First-principles data

r2SCAN run on amorphous indium-gallium oxide (2:1 In:Ga), In atom (bonded to 6 O; to 7 O without the defect; 2.51 Å from the defect) at an O vacancy (charge +2; the missing O was bonded to 4 In; nearest metals In at 1.8 Å, In at 2.3 Å, In at 2.5 Å, In at 2.8 Å and Ga at 3.5 Å) (remark: not checked against measurements; a learned potential made the glass; includes a lasting rearrangement of the glass; without the cell's charged background, about 0.2 eV higher per unit of positive charge; with the core hole its sign may differ) finished: initial-state ΔBE(In 1s) vs. the In mean in the defect-free film = -0.18 eV, ΔEB(In 1s, initial state) with respect to the same site in the defect-free cell = -0.22 eV